Simulation summary

1. reaction Co(iPr-amd)2(g) + 2/3 Si3H8(g) → CoSi2(s) + 2 CH3CCH(g) + 4 CH3CN(g) + C2H4(g) + 23/3 H2(g), iPr-amd: N,N'-diisopropylacetamidinate: ωB97M(2) with measured sublimation enthalpies and rev-vdW-DF2's formation energy of the solid (remark: the same calculation in ωB97M-V missed its lab check) reaction enthalpy at 298 K 7.18 eV
2. amorphous multicomponent oxide with In, Ga and Zn cations in a mole ratio of 4:2:3, Zn atom (bonded to 4 O; 1.82 Å from the defect) at an O vacancy (charge 0; the missing O was bonded to 3 In and 1 Zn; nearest metals In at 1.8 Å, Zn at 1.8 Å, In at 2.5 Å, In at 3.1 Å and Zn at 3.6 Å): HSE06 on r²SCAN geometries (remark: such values missed their lab check; a learned potential made the glass) quadrupole coupling C_Q of ⁶⁷Zn 15.7 MHz
3. surface decomposition of Ru(C2H5)F4* to Ru(C2H4)F4* + H* on the Al termination of RuAl(100): harmonic transition-state theory on RPBE//rev-vdW-DF2 log10 of the forward rate constant in s⁻¹ (200 °C) -12.5, log10 of the forward rate constant in s⁻¹ (300 °C) -8.3, log10 of the forward rate constant in s⁻¹ (400 °C) -5.3, log10 of the backward rate constant in s⁻¹ (300 °C, per site at unit coverages) -7.7
4. B3-type Al0.83Sc0.17N with Lu at 4.17% cation-site occupancy, stress-free, Al38Sc8Lu2N48 SQS supercell, one configuration: PBEsol (remark: not checked against measurements) energy relative to the wurtzite phase 77.0 meV per formula unit
5. the gas-phase reaction Si(CH3)2(N(CH3)2)2 + Si(OH)(OSiH3)3 → Si(OH)(CH3)2(N(CH3)2) + Si(OSiH3)3(N(CH3)2), second reactant: a molecular model of a lone silanol; surface modeled: silica: ωB97M-V//ωB97X-D3(BJ) (remark: not checked against measurements) reaction enthalpy at 298 K -4.9 kJ/mol, Gibbs energy of reaction at 100 °C and 1 bar -5.3 kJ/mol, Gibbs energy of reaction at 200 °C and 1 bar -5.8 kJ/mol, Gibbs energy of reaction at 300 °C and 1 bar -6.3 kJ/mol, Gibbs energy of reaction at 400 °C and 1 bar -7.0 kJ/mol
6. gas-phase reaction MoOF4 + SiF(OH)(OSiH3)2 → MoO(OSiF(OSiH3)2)F3 + HF, second reactant: a molecular model of a silanol beside a fluoride; surface modeled: silica: r²SCAN-D4//ωB97X-D3(BJ) (ωB97X-V for some structures) (remark: not checked against measurements) activation enthalpy at 298 K (from separated reactants, singlet path) 7.1 kJ/mol
7. La-doped wurtzite AlN (8.33% of cations replaced), dopants in full columns along [0001], relaxed lattice, Al44La4N48 simulation cell: r2SCAN static permittivity perpendicular to c (at fixed strain) 9.60, static permittivity along c (at fixed strain) 10.33
8. the gas-phase dissociative electron attachment e⁻ + CH2=NH → HCNH⁻ + H, parent molecule: methanimine: r²SCAN-D4//ωB97X-D3(BJ) (remark: not checked against measurements) thermochemical threshold energy at 0 K 3.67 eV
9. Mo-doped (11-21)[1-100] symmetric tilt GB in hcp Ru, 0.84 nm² per solute atom: RPBE (remark: only its sign in r2SCAN was checked against measurements) Rice-Wang change in the work of separation per solute atom (negative if embrittling) (solute at its most stable site on either fracture surface) -0.13 eV
10. the bcc Mo(110) / 7.2 F atoms per nm² / hcp Ru(0001) junction, listed from the bottom up, matched at 14:15 surface cells, strained by up to 1.4%, each crystal's close-packed rows turned from the last one's by 11°: r2SCAN (remark: this method missed its lab check; an idealized interface; the parted faces rebuild) work of separation (at the weakest cut) 2.53 J/m²
11. I41/amd TiO2 (anatase) as a freestanding (001) slab 6 cation layers thick, 2×2 cell, with 3 × (O replaced by 2 F) on each face per 57 Å² cell: one-shot HSE06 on r²SCAN+rVV10 orbitals and geometries (remark: not checked against measurements) surface energy (mean of both faces, relative to the crystal and free HF and H2O at 0 K) -0.4 J/m2, energy change from the bare film (per O replaced by 2 F, taking up HF and giving off H2O, negative if favorable) -1.791 eV, change in ionisation energy from the bare film (from the bulk band edge, mean of both faces) 1.76 eV
12. isolated system of one neutral titanium atom and one neutral rhenium atom, lowest electronic state found, head-on collision, vs. center-of-mass energy: scalar-relativistic r²SCAN (remark: not checked against measurements) distance of closest approach (at 300 eV) 0.838 Å, distance of closest approach (at 1000 eV) 0.625 Å, distance of closest approach (at 3000 eV) 0.4474 Å
13. tetragonal (P42/nmc) ZrO2 with In on 6.25% of the cation sites and Nb on 6.25% of the cation sites, stress-free, one quasi-random Zr28In2Nb2O64 cell: HSE06 on r²SCAN+rVV10 geometries (remark: the same calculation in r2SCAN+rVV10 missed its lab check) energy relative to the polar Pca21 phase 29.4 meV per formula unit
14. lutetium and tantalum co-doped tetragonal-phase HfO2 (P42/nmc), at 6.25% and 6.25% of cation sites, respectively, stress-free, Hf28Lu2Ta2O64 SQS supercell, one configuration: r²SCAN+rVV10 (remark: this method missed its lab check; the tetragonal cell is distorted, and is tetragonal only on average) energy relative to the polar Pca21 phase 65.3 meV per formula unit
15. H/Si(110) at a coverage of one H on every top-layer Si atom, etch step Cl2(g) → Cl (on a further Si) + Cl (on the site's own Si and its neighbour H), with the surface's Si-H (the named bond) parted (the first reaction of Cl2 near the Si-H end group's bond of (*Si)(*SiH)2SiH), simulation cell of 1.25 nm²: r²SCAN+rVV10 (remark: this method missed its lab check on barriers; a lower path may exist; another bond may react more easily) activation barrier (from the adsorbed state) 0.27 eV, transition-state energy (relative to the separated reactants) 0.08 eV, reverse barrier 0.55 eV
16. gas-phase dissociative ionization e⁻ + C5F12 → n-C3F7⁺ + C2F5 + 2 e⁻, parent molecule: perfluoropentane: r²SCAN-D4//ωB97X-D3(BJ) thermochemical threshold energy at 0 K 12.50 eV